DFT results

Na2Bi2O2SSe (Cmm2), P4mm order by PBEsol (remark: doubtful: it relaxed to a cell whose proportions differ from the given one's by over 8%) → atomic volume 19 Å³/atom
CoNiHf3Si4 (Cm) by r2SCAN → heat of formation -0.8 eV/atom
C4H6O2S2 (P-1), at 4.5 GPa by DD-r²SCANH → calculated band gap E_g 4.9 eV
K2LiScBr6 (P4/mbm) by r2SCAN → lowest photon energy hν with α ≥ 10 μm⁻¹ 3.312 eV, reflectance at 589 nm 10.93 %, optical constant n at 589 nm 1.988, optical extinction coefficient at a wavelength of 589 nm 0.000, optical constant n at 193 nm 2.061, optical extinction coefficient at a wavelength of 193 nm 0.388
Cs2FeBrF6 (I4/mmm), +1.2% uniaxial strain along [110] by r2SCAN → net magnetic moment μ 0.5 Bohr magnetons per atom
CrFe2Ni9 (P4/mmm) by PBEsol → net magnetic moment μ 1.0 Bohr magnetons per atom
EuLi4P3 (P4/mmm) by r2SCAN → calculated band gap E_g 0.0 eV
Ni7Zn3 (C2/m), spins ferromagnetic by optB86b-vdW → density of states within about 0.4 eV of the Fermi energy 1.068 states/eV per atom, spin polarisation of the electronic states near the Fermi level -23.57 %, maximum spin magnetic moment on a single atom 0.300 μB
Al2Ga2STe5 (Cm) by r2SCAN → avg. NN distance at the Al site (4 neighbors) 2.521 angstrom
Al2W2O7 (C2/m) by r2SCAN → density of states within about 0.4 eV of the Fermi energy 0.250 states/eV per atom
BaVNiP2 (I-4m2), -2% biaxial strain in the (001) plane by PBEsol → net magnetic moment μ 0.2 Bohr magnetons per atom
Ag2CuAl4 (R3m), -3% biaxial strain in the (0001) plane by r2SCAN → density of states within about 0.2 eV of the Fermi energy 0.268 states/eV per atom, mean in-plane stress σ_∥ (positive = tensile) -5.826 GPa
HfSiO4 (hafnium(IV) silicate) (I41/amd), +1.5% uniaxial strain along [110] by PBEsol (remark: doubtful) → electron band mass 1.53 m₀
BaMoSe3 (Pm-3m) by r2SCAN → atomic volume 26 Å³/atom
In4B2As5Sb (P3m1) by BEEF-vdW → G_VRH 17.10 GPa, Young's modulus E in the Hill approximation 46.10 GPa, single-crystal elastic constant C11 63.95 GPa, single-crystal elastic constant C12 44.58 GPa, single-crystal elastic constant C13 32.29 GPa, single-crystal elastic constant C33 118.1 GPa
Sc4Se3Te3 (R-3m), -1.5% biaxial strain in the (0001) plane by SevenNet-0+D3(BJ) (machine-learned potential) → strain-induced change in total energy 2.526 meV/atom, mean in-plane stress σ_∥ (positive = tensile) -1.084 GPa
Sr2PtCoSi2 (P-4m2), -1.6% biaxial strain in the (001) plane by OFR2 → density of states within about 0.2 eV of the Fermi energy 0.376 states/eV per atom, strain-induced change in total energy 5.087 meV/atom, mean in-plane stress σ_∥ (positive = tensile) -2.169 GPa
TaMoCo5Ni (P4/mmm) by PBEsol → net magnetic moment μ 0.1 Bohr magnetons per atom
MoP (molybdenum monophosphide) (P-6m2), +2% biaxial strain in the (11-20) plane, other dimensions held by r²SCAN+D3(BJ) → density of states within about 0.2 eV of the Fermi energy 0.383 states/eV per atom, ⟨v_F⟩ 6.249 10⁵ m/s, strain-induced change in total energy 20.64 meV/atom, mean in-plane stress σ_∥ (positive = tensile) 11.13 GPa
Co8Al (I4/mmm), spins ferromagnetic by r2SCAN → net magnetic moment μ 1.5 Bohr magnetons per atom
RuRhNiCu (Cmm2) by HSE06 → calculated band gap E_g 0.0 eV
Pt3Ge (Imma) by PET-OMat-S (machine-learned potential) → atomic volume 16 Å³/atom
scheelite-type yttrium vanadate, +1.2% biaxial strain in the (100) plane by r2SCAN → calculated band gap E_g 3.1 eV; vs lab value: unstrained YVO4 (I41/amd): band gap = 3.7 eV (phosphor host, Eu activated)
PuSe (plutonium selenide) (Pm-3m) by r2SCAN → single-crystal elastic constant C12 57.16 GPa, single-crystal elastic constant C44 41.89 GPa, maximum spin magnetic moment on a single atom 5.663 μB, ν (Hill average) 0.292, polycrystalline longitudinal elastic wave velocity v_l 3.360 km/s, polycrystalline transverse sound velocity 1.820 km/s
Sr2ZrAu3Sb4 (P-4m2) by LDA → density of states within about 0.2 eV of the Fermi energy 0.441 states/eV per atom
MnFeIr2Co2In2 (P-4m2) by r2SCAN → heat of formation -0.2 eV/atom
PdNi2 (P-3m1) by LDA → density of states within about 0.2 eV of the Fermi energy 1.663 states/eV per atom, ⟨v_F⟩ 2.599 10⁵ m/s, spin polarisation of the electronic states near the Fermi level -74.97 %, maximum spin magnetic moment on a single atom 0.724 μB, orbital magnetic moment of the most magnetic element 0.064 μB
MgTaBi (P4/nmm) by r2SCAN → atomic volume 22 Å³/atom
YbPtAs (P-62m), at 6 GPa by r2SCAN (remark: doubtful: two programs disagree under PBEsol) → density of states within about 0.2 eV of the Fermi energy 0.319 states/eV per atom
CoPdSi4 (R-3m) by optB88-vdW (remark: doubtful: it includes the strain energy of another functional's geometry) → heat of formation -0.2 eV/atom
BaCaHf2O6 (P4/mmm) by G0W0+BSE → ground-state direct-exciton binding energy 0.605 eV, index of refraction n at a wavelength of 589 nm accounting for electron-hole attraction 2.037
TaNbS4 (P-3m1), +2% biaxial strain in the (0001) plane, other dimensions held by LDA → density of states within about 0.4 eV of the Fermi energy 0.719 states/eV per atom